First-principles data

Formula	System	Method	Remark	¹⁷O NMR quadrupolar coupling parameter C_Q [MHz]
low-density amorphous structure of InGaZnO$_{4}$ at 4.75 grams per cubic centimetre	O atom (bonded to 1 In and 2 Ga at 1.88 to 2.13 Å), defect-free quenched configuration #6	LAK on r²SCAN geometries	such values missed their lab check; a learned potential made the glass	3.96